Calculated properties

Q: What does DFT-PBEsol give for substitutional Cl on the S site in ordered CdS0.5Se0.5 (P4/mmm, tetragonal) (site fraction 1/8) (remark: doubtful)?
A: The substitution energy E_sub is -0.8 eV.

Q: What does SevenNet-l3i5 (machine-learned potential) give for the neutral Sb vacancy (next to 4 Ga) in gallium aluminum antimonide (Ga2AlSb3) (I-4m2, tetragonal) (-1% biaxial (001) strain, 30-atom supercell, elemental reference states)?
A: The formation energy is 1.8 eV.

Q: What does DFT-PBEsol give for a (010) slab of WMn intermetallic (Cmmm, orthorhombic) (6.4 Å slab)?
A: The work function is 4.8 eV.

Q: What does HSE06@PBE give for ilmenite-type lithium niobate(11-20) (7.8 Å slab)?
A: The electron affinity is 2.5 eV.
When LiNbO3 (R3c) is measured, the electron affinity is 1.5 eV.

Task: estimate the MACE-MPA-0 (machine-learned potential) result for Ca4Se3O (Pm-3m).
Answer: average volume per atom 24 A^3/atom

Q: What does DFT-PBEsol give for substitutional Br on the Te site (site 1 of 2) in a sheet of MoSeTe (25% Br substitution) (remark: doubtful)?
A: The work function is 4.8 eV.

Task: estimate the DFT-PBE result for nickel.
Answer: DOS within ~0.4 eV of E_F 1.541 states/eV per atom, spin polarization ratio near the Fermi energy -69.76 % and largest atomic spin magnetic moment 0.669 μB
In the lab, it shows an ordered moment of 0.6 μB (fcc, for Ni, 0 K, neutron diffraction).

Q: What does DFT (LDA) give for the (010) surface of CrSb2 (Pnnm) (16.9 Å film)?
A: The DOS within ~0.2 eV of E_F is 0.783 states/eV per atom, the spin polarization ratio near the Fermi energy is -8.59 % and the largest atomic spin magnetic moment is 3.350 μB.

Task: estimate the DFT-PBE result for ordered In0.6Al0.4P0.6As0.4(11-20) (R3m, rhombohedral) (8.3 Å slab).
Answer: surface energy 0.6 J/m²

Q: What does DFT-PBEsol give for the neutral Se vacancy in Ge3SSeTe (P3m1, trigonal) (cell size N_atoms = 24)?
A: The average nearest-neighbor outward relaxation at the defect site is -0.216 Å and the max. displacement of host atoms is 0.741 Å.

Q: What does PET-OMat-S (machine-learned potential) give for ordered W0.5Mo0.5Te2 (Pmma, orthorhombic) (remark: doubtful: it includes the strain energy of another functional's geometry)?
A: The ΔE_f is -0.2 eV/atom.

Q: What does optB88-vdW give for HfTi3Si8 (C222) (remark: doubtful: it includes the strain energy of another functional's geometry)?
A: The excess enthalpy over a mechanical mixture of Fddd TiSi2 and Fddd HfSi2 is 12.80 meV atom⁻¹.